Mn2Cu2O5 (#12) | r2SCAN meta-GGA | ρ: 4.36 g/cm3 | signed distance to the hull of all other phases (positive above): 54 meV/atom | E_coh: 4.63 eV per atom | density of states at the Fermi level: 0.17 per eV per atom
SnScS2Br (#62) | DFT (PBE) | ρ: 3.82 g/cm3 | signed distance to the hull of all other phases (positive above): 10 meV/atom | E_coh: 4.25 eV per atom
ThTl2Cl6 (#14) | DFT (PBE) | ρ: 4.00 g/cm3 | E_coh: 3.85 eV per atom
As2O3 (#114) | DFT (PBE) | ρ: 2.85 g/cm3 | signed distance to the hull of all other phases (positive above): 19 meV/atom | E_coh: 4.24 eV per atom [expt.: As2O3 (arsenolite, Fd-3m): density = 3.86 g/cm³ (298 K); As2O3 (phase not stated): cohesive energy = 4.16 eV per atom (heats of formation)]
BaRbSi4 (#20) | r2SCAN meta-GGA | ρ: 3.61 g/cm3 | signed distance to the hull of all other phases (positive above): 140 meV/atom | E_coh: 3.71 eV per atom | density of states at the Fermi level: 0.55 per eV per atom
HBO2 (P31) | r2SCAN meta-GGA | ρ: 2.71 g/cm3 | E_coh: 5.44 eV per atom [expt.: HBO2 (cubic, P-43n): density = 2.487 g/cm³ (single crystal)]
Be2IrRh (#225) | r2SCAN meta-GGA | ρ: 12.17 g/cm3 | signed distance to the hull of all other phases (positive above): 2 meV/atom | E_coh: 5.65 eV per atom | density of states at the Fermi level: 0.64 per eV per atom
Mo2FeCdO8 (#3) | r2SCAN+U | ρ: 5.71 g/cm3 | signed distance to the hull of all other phases (positive above): 22 meV/atom